Calculated properties

DFT (r2SCAN) predicts that Pd6ZrMg5 in Immm has a formation enthalpy of -0.71 eV/atom.

an optimally tuned hybrid (PBE-based, with a spin-orbit correction) predicts that Ge2SeS in P21/m has a calculated optimally tuned hybrid-functional separation between the lowest direct gap and the fundamental gap of 0.03 eV.

DFT (r2SCAN) gives a F interstitial in AlGa2Ti4Ge5 in I-4m2 a F binding energy (one added atom) of 1.84 eV, an effective volume of one added fluorine atom of 14.1 Å^3 and a change in total magnetic moment of the cell on adding one F atom of 0.00 μB.

DFT (r2SCAN) predicts that IrMgSi(201) surface in Pnma has an E_vac − EF of 4.09 eV.